Computed values

Within r²SCAN+rVV10 shifted to the HSE06 gap, C15H18F2O4 (P21) is found to have an optical absorption edge at 1 μm⁻¹ (direct transitions only) of 5.70 eV, a calculated blueshift of the absorption onset from the bandgap of 0.06 eV, an optical absorption edge at 10 μm⁻¹ (direct transitions only) of 5.80 eV, an α at 589 nm (direct transitions only) of 0.00 per μm and an ideal solar cell efficiency η (thickness L = 0.5 μm, direct absorption) of 0.0 %. Within r²SCAN+rVV10 shifted to the HSE06 gap, TlSbH₂Cl₈ (P1̄, triclinic) is found to have an optical absorption edge at 1 μm⁻¹ (direct transitions only) of 3.24 eV, a calculated blueshift of the absorption onset from the bandgap of 0.06 eV, an optical absorption edge at 10 μm⁻¹ (direct transitions only) of 3.74 eV, an α at 589 nm (direct transitions only) of 0.00 per μm and an ideal solar cell efficiency η (thickness L = 0.5 μm, direct absorption) of 2.5 %. Within r²SCAN shifted to the HSE06 gap, Na3Tm2BiS6 (C2/m) (remark: 4f levels left out) is found to have an optical absorption edge at 1 μm⁻¹ (direct transitions only) of 3.94 eV, a calculated blueshift of the absorption onset from the bandgap of 0.32 eV, an optical absorption edge at 10 μm⁻¹ (direct transitions only) of 4.04 eV, an α at 589 nm (direct transitions only) of 0.00 per μm and an ideal solar cell efficiency η (thickness L = 0.5 μm, direct absorption) of 0.0 %. Within r²SCAN shifted to the HSE06 gap, ZnCaP₂O₇ (P2₁/c, monoclinic) is found to have an optical absorption edge at 1 μm⁻¹ (direct transitions only) of 7.54 eV, a calculated blueshift of the absorption onset from the bandgap of 0.87 eV, an optical absorption edge at 10 μm⁻¹ (direct transitions only) of 8.32 eV, an α at 589 nm (direct transitions only) of 0.00 per μm and an ideal solar cell efficiency η (thickness L = 0.5 μm, direct absorption) of 0.0 %. Within r²SCAN+rVV10 shifted to the HSE06 gap, SrRb₂I₃Br (Immm, orthorhombic) is found to have an optical absorption edge at 1 μm⁻¹ (direct transitions only) of 4.71 eV, a calculated blueshift of the absorption onset from the bandgap of 0.14 eV, an optical absorption edge at 10 μm⁻¹ (direct transitions only) of 5.52 eV, an α at 589 nm (direct transitions only) of 0.00 per μm and an ideal solar cell efficiency η (thickness L = 0.5 μm, direct absorption) of 0.0 %. InCl5 (P2/m) was studied in r²SCAN+rVV10 shifted to the HSE06 gap, where its optical absorption edge at 1 μm⁻¹ (direct transitions only) equals 3.25 eV, its calculated blueshift of the absorption onset from the bandgap equals 0.09 eV, its optical absorption edge at 10 μm⁻¹ (direct transitions only) equals 5.04 eV, its α at 589 nm (direct transitions only) equals 0.00 per μm and its ideal solar cell efficiency η (thickness L = 0.5 μm, direct absorption) equals 2.2 %. Within r²SCAN shifted to the HSE06 gap, Hg₂PbRb₃F₉ (P3̄m1, trigonal) is found to have an optical absorption edge at 1 μm⁻¹ (direct transitions only) of 3.95 eV, a calculated blueshift of the absorption onset from the bandgap of 1.37 eV, an optical absorption edge at 10 μm⁻¹ (direct transitions only) of 4.00 eV, an α at 589 nm (direct transitions only) of 0.00 per μm and an ideal solar cell efficiency η (thickness L = 0.5 μm, direct absorption) of 0.0 %. Within r²SCAN shifted to the HSE06 gap, Ho₂DyRb₃O₆ (C2/m, monoclinic) (remark: 4f levels left out) is found to have an optical absorption edge at 1 μm⁻¹ (direct transitions only) of 5.27 eV, a calculated blueshift of the absorption onset from the bandgap of 0.17 eV, an optical absorption edge at 10 μm⁻¹ (direct transitions only) of 5.57 eV, an α at 589 nm (direct transitions only) of 0.00 per μm and an ideal solar cell efficiency η (thickness L = 0.5 μm, direct absorption) of 0.0 %. TaNa₂CsO₄ (I4̄2m, tetragonal) was studied in r²SCAN shifted to the HSE06 gap, where its optical absorption edge at 1 μm⁻¹ (direct transitions only) equals 6.12 eV, its calculated blueshift of the absorption onset from the bandgap equals 0.80 eV, its optical absorption edge at 10 μm⁻¹ (direct transitions only) equals 7.19 eV, its α at 589 nm (direct transitions only) equals 0.00 per μm and its ideal solar cell efficiency η (thickness L = 0.5 μm, direct absorption) equals 0.0 %. C₁₆H₁₂CoO₆ (P2₁/c, monoclinic) was studied in r²SCAN+rVV10 shifted to the HSE06 gap, where its optical absorption edge at 1 μm⁻¹ (direct transitions only) equals 3.44 eV, its calculated blueshift of the absorption onset from the bandgap equals 0.26 eV, its optical absorption edge at 10 μm⁻¹ (direct transitions only) equals 4.64 eV, its α at 589 nm (direct transitions only) equals 0.00 per μm and its ideal solar cell efficiency η (thickness L = 0.5 μm, direct absorption) equals 1.3 %. C12H18Cl3NO2Si2Ti (P-1) was studied in r²SCAN+rVV10 shifted to the HSE06 gap, where its optical absorption edge at 1 μm⁻¹ (direct transitions only) equals 3.10 eV, its calculated blueshift of the absorption onset from the bandgap equals 0.10 eV, its optical absorption edge at 10 μm⁻¹ (direct transitions only) equals 4.15 eV, its α at 589 nm (direct transitions only) equals 0.00 per μm and its ideal solar cell efficiency η (thickness L = 0.5 μm, direct absorption) equals 2.7 %. GaAgNaCl₅ (C2/c, monoclinic) was studied in r²SCAN+rVV10 shifted to the HSE06 gap, where its optical absorption edge at 1 μm⁻¹ (direct transitions only) equals 4.74 eV, its calculated blueshift of the absorption onset from the bandgap equals 0.14 eV, its optical absorption edge at 10 μm⁻¹ (direct transitions only) equals 5.53 eV, its α at 589 nm (direct transitions only) equals 0.00 per μm and its ideal solar cell efficiency η (thickness L = 0.5 μm, direct absorption) equals 0.0 %. Within r²SCAN shifted to the HSE06 gap, Nd₂(C₂O₄)(HPO₃)₂·4H₂O (P1̄, triclinic) (remark: 4f levels left out) is found to have an optical absorption edge at 1 μm⁻¹ (direct transitions only) of 6.07 eV, a calculated blueshift of the absorption onset from the bandgap of 0.45 eV, an optical absorption edge at 10 μm⁻¹ (direct transitions only) of 6.50 eV, an α at 589 nm (direct transitions only) of 0.00 per μm and an ideal solar cell efficiency η (thickness L = 0.5 μm, direct absorption) of 0.0 %. CaFr₂Cl₄ (I4/mmm, tetragonal) was studied in r²SCAN+rVV10 shifted to the HSE06 gap, where its optical absorption edge at 1 μm⁻¹ (direct transitions only) equals 6.25 eV, its calculated blueshift of the absorption onset from the bandgap equals 0.10 eV, its optical absorption edge at 10 μm⁻¹ (direct transitions only) equals 7.10 eV, its α at 589 nm (direct transitions only) equals 0.00 per μm and its ideal solar cell efficiency η (thickness L = 0.5 μm, direct absorption) equals 0.0 %. Within r²SCAN shifted to the HSE06 gap, NdLa₂Rb₃O₆ (C2/m, monoclinic) (remark: 4f levels left out) is found to have an optical absorption edge at 1 μm⁻¹ (direct transitions only) of 4.89 eV, a calculated blueshift of the absorption onset from the bandgap of 0.04 eV, an optical absorption edge at 10 μm⁻¹ (direct transitions only) of 5.43 eV, an α at 589 nm (direct transitions only) of 0.00 per μm and an ideal solar cell efficiency η (thickness L = 0.5 μm, direct absorption) of 0.0 %. PdSO₃ (palladium sulfite) (P2₁/m, monoclinic) was studied in r²SCAN+rVV10 shifted to the HSE06 gap, where its optical absorption edge at 1 μm⁻¹ (direct transitions only) equals 3.63 eV, its calculated blueshift of the absorption onset from the bandgap equals 0.34 eV, its optical absorption edge at 10 μm⁻¹ (direct transitions only) equals 3.74 eV, its α at 589 nm (direct transitions only) equals 0.00 per μm and its ideal solar cell efficiency η (thickness L = 0.5 μm, direct absorption) equals 0.8 %. Within r²SCAN+U shifted to the HSE06 gap, CoSiB₂O₆ (R3̄, rhombohedral) is found to have an optical absorption edge at 1 μm⁻¹ (direct transitions only) of 5.16 eV, a calculated blueshift of the absorption onset from the bandgap of 0.22 eV, an optical absorption edge at 10 μm⁻¹ (direct transitions only) of 7.14 eV, an α at 589 nm (direct transitions only) of 0.00 per μm and an ideal solar cell efficiency η (thickness L = 0.5 μm, direct absorption) of 0.0 %. Cs₄AtBr₃ (Cmmm, orthorhombic) was studied in r²SCAN+rVV10 shifted to the HSE06 gap, where its optical absorption edge at 1 μm⁻¹ (direct transitions only) equals 4.77 eV, its calculated blueshift of the absorption onset from the bandgap equals 0.18 eV, its optical absorption edge at 10 μm⁻¹ (direct transitions only) equals 5.44 eV, its α at 589 nm (direct transitions only) equals 0.00 per μm and its ideal solar cell efficiency η (thickness L = 0.5 μm, direct absorption) equals 0.0 %. Within r²SCAN+U+rVV10 shifted to the HSE06 gap, InCoTlCl₆ (C2, monoclinic) is found to have an optical absorption edge at 1 μm⁻¹ (direct transitions only) of 4.11 eV, a calculated blueshift of the absorption onset from the bandgap of 0.35 eV, an optical absorption edge at 10 μm⁻¹ (direct transitions only) of 4.84 eV, an α at 589 nm (direct transitions only) of 0.00 per μm and an ideal solar cell efficiency η (thickness L = 0.5 μm, direct absorption) of 0.1 %. Within r²SCAN shifted to the HSE06 gap, AgBa₂F₆ (Cmce, orthorhombic) is found to have an optical absorption edge at 1 μm⁻¹ (direct transitions only) of 2.88 eV, a calculated blueshift of the absorption onset from the bandgap of 0.15 eV, an optical absorption edge at 10 μm⁻¹ (direct transitions only) of 2.88 eV, an α at 589 nm (direct transitions only) of 0.00 per μm and an ideal solar cell efficiency η (thickness L = 0.5 μm, direct absorption) of 5.5 %. MgNa₂Si₅O₁₂ pyroxene was studied in r²SCAN shifted to the HSE06 gap, where its optical absorption edge at 1 μm⁻¹ (direct transitions only) equals 7.19 eV, its calculated blueshift of the absorption onset from the bandgap equals 0.18 eV, its optical absorption edge at 10 μm⁻¹ (direct transitions only) equals 8.61 eV, its α at 589 nm (direct transitions only) equals 0.00 per μm and its ideal solar cell efficiency η (thickness L = 0.5 μm, direct absorption) equals 0.0 %. Within r²SCAN+rVV10 shifted to the HSE06 gap, C₁₀H₁₅N₃O₈ (P1, triclinic) is found to have an optical absorption edge at 1 μm⁻¹ (direct transitions only) of 5.77 eV, a calculated blueshift of the absorption onset from the bandgap of 0.01 eV, an optical absorption edge at 10 μm⁻¹ (direct transitions only) of 5.85 eV, an α at 589 nm (direct transitions only) of 0.00 per μm and an ideal solar cell efficiency η (thickness L = 0.5 μm, direct absorption) of 0.0 %. Within r²SCAN shifted to the HSE06 gap, Dy2Cu(SO4)2(TeO3)2 (P-1) (remark: 4f levels left out) is found to have an optical absorption edge at 1 μm⁻¹ (direct transitions only) of 4.68 eV, a calculated blueshift of the absorption onset from the bandgap of 0.34 eV, an optical absorption edge at 10 μm⁻¹ (direct transitions only) of 6.54 eV, an α at 589 nm (direct transitions only) of 0.00 per μm and an ideal solar cell efficiency η (thickness L = 0.5 μm, direct absorption) of 0.0 %. Within r²SCAN shifted to the HSE06 gap + SOC, Pb₃TlBr₇ (C2/m, monoclinic) is found to have an optical absorption edge at 1 μm⁻¹ (direct transitions only) of 2.99 eV, a calculated blueshift of the absorption onset from the bandgap of 0.17 eV, an optical absorption edge at 10 μm⁻¹ (direct transitions only) of 3.06 eV, an α at 589 nm (direct transitions only) of 0.00 per μm and an ideal solar cell efficiency η (thickness L = 0.5 μm, direct absorption) of 4.4 %. Within r²SCAN shifted to the HSE06 gap, cation-ordered wurtzite WZn₃N₄ is found to have an optical absorption edge at 1 μm⁻¹ (direct transitions only) of 4.30 eV, a calculated blueshift of the absorption onset from the bandgap of 0.45 eV, an optical absorption edge at 10 μm⁻¹ (direct transitions only) of 4.36 eV, an α at 589 nm (direct transitions only) of 0.00 per μm and an ideal solar cell efficiency η (thickness L = 0.5 μm, direct absorption) of 0.0 %. Within r²SCAN shifted to the HSE06 gap, ReSbO₆ (P2₁/m, monoclinic) is found to have an optical absorption edge at 1 μm⁻¹ (direct transitions only) of 3.08 eV, a calculated blueshift of the absorption onset from the bandgap of 0.13 eV, an optical absorption edge at 10 μm⁻¹ (direct transitions only) of 3.48 eV, an α at 589 nm (direct transitions only) of 0.00 per μm and an ideal solar cell efficiency η (thickness L = 0.5 μm, direct absorption) of 3.6 %. Hf₂ON₂ (P1, triclinic) was studied in r²SCAN shifted to the HSE06 gap, where its optical absorption edge at 1 μm⁻¹ (direct transitions only) equals 3.81 eV, its calculated blueshift of the absorption onset from the bandgap equals 0.64 eV, its optical absorption edge at 10 μm⁻¹ (direct transitions only) equals 4.17 eV, its α at 589 nm (direct transitions only) equals 0.00 per μm and its ideal solar cell efficiency η (thickness L = 0.5 μm, direct absorption) equals 0.8 %. NbTl₂CsF₈ (P2/m, monoclinic) was studied in r²SCAN shifted to the HSE06 gap, where its optical absorption edge at 1 μm⁻¹ (direct transitions only) equals 3.83 eV, its calculated blueshift of the absorption onset from the bandgap equals 0.07 eV, its optical absorption edge at 10 μm⁻¹ (direct transitions only) equals 5.36 eV, its α at 589 nm (direct transitions only) equals 0.00 per μm and its ideal solar cell efficiency η (thickness L = 0.5 μm, direct absorption) equals 0.2 %. PbFr₂Cl₄ (I4/mmm, tetragonal) was studied in r²SCAN+rVV10 shifted to the HSE06 gap, where its optical absorption edge at 1 μm⁻¹ (direct transitions only) equals 3.31 eV, its calculated blueshift of the absorption onset from the bandgap equals 0.00 eV, its optical absorption edge at 10 μm⁻¹ (direct transitions only) equals 3.92 eV, its α at 589 nm (direct transitions only) equals 0.00 per μm and its ideal solar cell efficiency η (thickness L = 0.5 μm, direct absorption) equals 2.2 %. BaSi₂O₂N₂ (Pbcn, orthorhombic) was studied in r²SCAN shifted to the HSE06 gap, where its optical absorption edge at 1 μm⁻¹ (direct transitions only) equals 5.82 eV, its calculated blueshift of the absorption onset from the bandgap equals 1.38 eV, its optical absorption edge at 10 μm⁻¹ (direct transitions only) equals 6.89 eV, its α at 589 nm (direct transitions only) equals 0.00 per μm and its ideal solar cell efficiency η (thickness L = 0.5 μm, direct absorption) equals 0.0 %. Within r²SCAN shifted to the HSE06 gap, ZnTa2O6 (Imm2) is found to have an optical absorption edge at 1 μm⁻¹ (direct transitions only) of 4.83 eV, a calculated blueshift of the absorption onset from the bandgap of 0.36 eV, an optical absorption edge at 10 μm⁻¹ (direct transitions only) of 5.08 eV, an α at 589 nm (direct transitions only) of 0.00 per μm and an ideal solar cell efficiency η (thickness L = 0.5 μm, direct absorption) of 0.0 %. Within r²SCAN+U shifted to the HSE06 gap, VK₂Cs₃F₉ (C2/m, monoclinic) is found to have an optical absorption edge at 1 μm⁻¹ (direct transitions only) of 4.24 eV, a calculated blueshift of the absorption onset from the bandgap of 0.84 eV, an optical absorption edge at 10 μm⁻¹ (direct transitions only) of 6.59 eV, an α at 589 nm (direct transitions only) of 0.00 per μm and an ideal solar cell efficiency η (thickness L = 0.5 μm, direct absorption) of 0.1 %.